[PET-OMat-S (machine-learned potential)] HfZrTiN3 (P3m1, no. 156): elastic stiffness coefficient c44 = 167.8 GPa, Poisson's ratio from the Hill-averaged bulk and shear moduli = 0.254, longitudinal sound velocity vl (polycrystalline) = 6.991 km/s, polycrystalline transverse sound velocity = 4.016 km/s, Debye temperature (elastic) = 594.0 K
[PET-OMat-S (machine-learned potential)] MnCoPtNi (Pmmm, no. 47), biaxial ε∥ = +1.5%, (001) plane: strain energy Es = 3.846 meV atom⁻¹, mean in-plane normal stress in the tension-positive convention = 3.227 GPa
[MACE-MPA-0 (machine-learned potential)] CdZnGa4O8 (F-43m, no. 216): average volume per atom = 11.4 Å³ per atom
[DFT-LDA] PbTi2SiO8 (P3m1, no. 156), at p = 3 GPa: conduction-band effective mass = 0.75 mₑ
[SCAN] VWSi2 (Pmmm, no. 47): average volume per atom = 13.4 Å³ per atom
[MS2] Pb2NbTiO6 (P4/mmm, no. 123), biaxial ε∥ = +3.6%, (110) plane (remark: doubtful: the k-mesh, or the interpolation on it, may be too coarse): near-Fermi-level density of states (DOS, window half-width ≈ 0.2 eV) = 0.264 states/eV per atom
[PET-OMat-S+D3(BJ) (machine-learned potential)] Ga4Se3S (P3m1, no. 156), biaxial ε∥ = +1%, (0001) plane: average volume per atom = 24.0 Å³ per atom
[SCAN] monoclinic tungsten diphosphide, uniaxially strained by -0.8% along [010]: near-Fermi-level density of states (DOS, window half-width ≈ 0.2 eV) = 0.224 states/eV per atom